{"formula": "an isolated pair of neutral Cd and Sb atoms", "case": "lowest electronic state found, relative to the separate atoms", "xc": "scalar-relativistic Hartree-Fock", "remark": "not checked against measurements", "V(r = 2.4 Å) [eV]": 1.217, "V(r = 2.6 Å) [eV]": 0.523, "V(r = 2.8 Å) [eV]": 0.246}
{"formula": "single gas-phase pair of neutral V and Re atoms", "case": "lowest electronic state found, relative to the separate atoms", "xc": "scalar-relativistic CCSD(T)", "remark": "not checked against measurements; lacks spin-orbit coupling, which matters here", "V(r = 1 Å) [eV]": 122.3, "V(r = 1.1 Å) [eV]": 70.11, "V(r = 1.2 Å) [eV]": 38.71, "V(r = 1.3 Å) [eV]": 19.77, "V(r = 1.4 Å) [eV]": 8.611, "V(r = 1.5 Å) [eV]": 2.323}
{"formula": "an isolated pair of neutral Mg and Cd atoms", "case": "lowest electronic state found, relative to the separate atoms", "xc": "scalar-relativistic MP2", "remark": "not checked against measurements", "V(r = 0.5 Å) [eV]": 1109.6, "V(r = 0.6 Å) [eV]": 632.9, "V(r = 0.7 Å) [eV]": 387.0, "V(r = 0.8 Å) [eV]": 249.1, "V(r = 0.9 Å) [eV]": 161.3, "V(r = 1 Å) [eV]": 103.5}
{"formula": "single gas-phase pair of neutral Ti and Pt atoms", "case": "lowest electronic state found, relative to the separate atoms", "xc": "scalar-relativistic ωB97M-V", "remark": "not checked against measurements", "V(r = 0.7 Å) [eV]": 697.6, "V(r = 0.8 Å) [eV]": 400.2, "V(r = 0.9 Å) [eV]": 236.2}